Computed values

[r2SCAN meta-GGA] LaThSiO4N (P21/c): B_0 = 135 GPa
[r²SCAN+rVV10] kesterite Cu2ZnGeSe4: shear modulus of elasticity = 30 GPa, Young's modulus = 80 GPa
[r2SCAN meta-GGA] orthorhombic TiSi (Pnma, no. 62): shear modulus of elasticity = 101 GPa, Young's modulus = 249 GPa
[r2SCAN meta-GGA] rhombohedral Lu6MgPt7 (R-3, no. 148), (02-21) surface: γ_surf = 1.4 J/m2
[r2SCAN meta-GGA] tetragonal Ba2FeTiO6 (I4/mmm, no. 139), (211) surface: γ_surf = 0.8 J/m2
[HSE06+D3] rhombohedral Mg3Al2O3N2 (R3m, no. 160): computed minimum vertical gap between the valence and conduction bands = 5.79 eV, crystallographic density D_x = 3.52 g/cm^3, E_compound − E_competing phases = 68 meV atom⁻¹
[r²SCAN+rVV10] cubic CoGa7Sb8 (F-43m, no. 216): E_f = -0.1 eV per atom
[r²SCAN+rVV10] cubic Ba4GeP4 (P-43n, no. 218): volume per atom = 31 Å^3/atom
[r2SCAN meta-GGA] cubic MgZnAl4O8 (F-43m, no. 216): self-trapped hole (STH) binding energy = 0.45 eV, depth of the hole polaron level = 1.05 eV
[r²SCAN+rVV10] monoclinic AuBO3 (P21/m, no. 11): net magnetic moment μ = 0.0 Bohr magnetons per atom
[RPBE] cubic HoNi4In (F-43m, no. 216), (100) surface (remark: on (100), N next to Ho, H to Ho and Ni): dissociative adsorption barrier of gas-phase NH3 (RPBE) = 0.08 eV, activation barrier E_a for NH3(ads) dissociation calculated with the RPBE functional = 0.84 eV, RPBE energy of the NH3 dissociation transition state relative to the gas-phase molecule and clean surface = 0.08 eV
[r2SCAN meta-GGA] Sr2Al3O6 (I-43m), (110) surface (remark: may be polar): γ_surf = 1.0 J/m2
[HSE06+D3] trigonal Ag2MnTeO6 (P-31c, no. 163): computed minimum vertical gap between the valence and conduction bands = 2.36 eV, computed E_g^SOC = 2.33 eV, crystallographic density D_x = 6.59 g/cm^3, E_compound − E_competing phases = -30 meV atom⁻¹
[r2SCAN meta-GGA] cubic Ac2Te2O7 (Fd-3m, no. 227): crystallographic density D_x = 7.69 g/cm^3, E_compound − E_competing phases = 220 meV atom⁻¹, atomisation energy per atom = 5.05 eV per atom
[LDA against the same mixture relaxed again] LuScO2 (R-3m), compare: mixture: ΔE_LDA vs. competing-phase mixture = 54 meV atom⁻¹
[r2SCAN meta-GGA] trigonal Tl4P2O7 (P-3, no. 147), treated as non-magnetic: E_f = -1.8 eV per atom